Nb2AlC [R3m] was studied in LDA (remark: doubtful: it includes the strain energy of another functional's geometry), where its energy of formation equals -0.57 eV/atom.

PbClBr [P3m1] was studied in HSE06+BSE, where its refractive index at 589 nm with excitons equals 2.413.

ScCu5 [F-43m] was studied in HSE, where its calculated band gap equals 0.00 eV.

RbSe [Immm] (on the lattice of KSe) was studied in evGW@r2SCAN, where its calculated band gap equals 3.91 eV.

Within HSE, Zr4NiRu [I422] is found to have a lowest optical phonon at the zone centre (negative if imaginary) of 95.81 cm⁻¹.

Ag2HgSnS3Se [Cm] (-2% uniaxial strain along [010]) was studied in GGA-PBEsol (remark: without LO-TO splitting), where its top optical phonon equals 325 cm-1.

Within r²SCAN, Sn3TaSe6Te2 [P2/m] is found to have a calculated band gap of 0.00 eV.

Pd4CuAl3 [P4/mmm] was studied in MS1, where its calculated band gap equals 0.00 eV.

Within LDA, LaTi2TaO8 [I-4m2] (remark: doubtful: it includes the strain energy of another functional's geometry) is found to have an energy of formation of -3.33 eV/atom.

Within r2SCAN+rVV10, ZnY2GeO6 [R-3] is found to have an energy of formation of -2.86 eV/atom.

Sc5Nb2O12 [C2/m] (-0.5% biaxial strain in the (100) plane) was studied in HSE, where its density of states within about 0.4 eV of the Fermi level equals 0.048 states/eV per atom, its energy relative to the unstrained cell equals 0.473 meV/atom and its mean in-plane stress, positive in tension equals -1.338 GPa.

V6CoPd [Pm-3] was studied in SevenNet-0 (machine-learned potential), where its energy of formation equals -0.15 eV/atom.